With r2SCAN+rVV10, we obtain for C6H4Br2O in P2_1/c, #14 an energy separation ΔE to the next valence band of 0.00 eV.